Simulation summary

V6CdGe in Pm-3 by PBEsol (remark: doubtful) -> N(E) within ~0.4 eV of EF 1.410 states/eV per atom
ordered CdS₀.₅Se₀.₅ in R-3m, #166, neutral selenium on the sulfur site, 28 atoms/cell by PBE -> N(E) within ~0.4 eV of EF 0.124 states/eV per atom
Si5C in Imm2, neutral F interstitial, 30-atom cell by PBE+D3(BJ) -> N(E) within ~0.4 eV of EF 0.114 states/eV per atom
molybdenum, substitutional chromium impurity, 1-in-32 replacement by r²SCAN -> N(E) within ~0.4 eV of EF 0.606 states/eV per atom
N3 Ti1 Zr2 in Immm, #71, oxygen dopant on a nitrogen site (site 1 of 2), 16.7% O doping by WC -> N(E) within ~0.4 eV of EF 0.399 states/eV per atom
zirconium nitride in P6₃/mmc, #194, neutral zirconium monovacancy, 36 atoms/cell by SCAN -> N(E) within ~0.4 eV of EF 0.262 states/eV per atom
Pd1 Si4 Ti1 Zr2 in Pm, #6 by r²SCAN -> N(E) within ~0.4 eV of EF 0.411 states/eV per atom
Al5 Cu3 in Pmm2, #25 by PBEsol -> N(E) within ~0.4 eV of EF 0.334 states/eV per atom
WVS2Te2 in P-6m2 by PBE+D3(BJ) -> N(E) within ~0.4 eV of EF 0.430 states/eV per atom, spin polarization near EF -23.94 %, largest local magnetic moment (spin contribution) 0.673 μB
B1 Ga1 Sb2 in R3m, #160 by r²SCAN -> N(E) within ~0.4 eV of EF 0.045 states/eV per atom
δ-tungsten carbide, molybdenum dopant on a tungsten site, 25% Mo doping by PBE -> N(E) within ~0.4 eV of EF 0.174 states/eV per atom
titanium monosilicide in Cmmm, #65, germanium dopant on a silicon site, 25% Ge doping by PBEsol -> N(E) within ~0.4 eV of EF 0.617 states/eV per atom
Mo1 Nb1 Se4 in P-6m2, #187, tungsten dopant on a molybdenum site, 1-in-4 replacement by LDA -> N(E) within ~0.4 eV of EF 0.405 states/eV per atom
Ge2 Pb1 Si1 in P3m1, #156, neutral lead monovacancy (next to 3 Ge and 1 Si), 32 atoms/cell by revPBE (remark: doubtful) -> N(E) within ~0.4 eV of EF 0.266 states/eV per atom
In2SbBi in P4mm by rVV10 (remark: doubtful) -> N(E) within ~0.4 eV of EF 0.291 states/eV per atom
Ga1 In1 P1 Sb1 in P3m1, #156, neutral indium on the antimony site, 36 atoms/cell by PBE -> N(E) within ~0.4 eV of EF 0.203 states/eV per atom
C1 Ge2 Si3 in P3m1, #156 by LDA -> N(E) within ~0.4 eV of EF 0.136 states/eV per atom
LiCu3 in I4/mmm by PW91 -> N(E) within ~0.4 eV of EF 0.323 states/eV per atom
Mo1 Nb1 Se3 Te1 in P3m1, #156, iron dopant on a niobium site, 1-in-4 replacement by PBEsol -> N(E) within ~0.4 eV of EF 0.276 states/eV per atom
Ge5 Si5 Sn4 in P1, #1 by PBEsol -> N(E) within ~0.4 eV of EF 0.051 states/eV per atom
Al4 Ni1 Ru3 in Im-3m, #229 by PW91 (remark: doubtful) -> N(E) within ~0.4 eV of EF 0.524 states/eV per atom
Zr3TaC4 in R-3m, neutral Zr vacancy (site 1 of 2), 32-atom cell by PBE -> N(E) within ~0.4 eV of EF 0.260 states/eV per atom
Ge1 Si1 W1 in I4mm, #107, tantalum dopant on a tungsten site, 11.1% Ta doping by LDA -> N(E) within ~0.4 eV of EF 0.222 states/eV per atom
Al1 Ga2 N2 P1 in P3m1, #156 by PBE+D3(BJ) -> N(E) within ~0.4 eV of EF 0.068 states/eV per atom